Calculated properties

Q: What does rev-vdW-DF2 give for an adatom of Zn on free-standing monolayer 2H-WS2 (remark: not checked against measurements)?
A: The binding energy of the free neutral atom to the sheet (positive if bound) is 0.15 eV.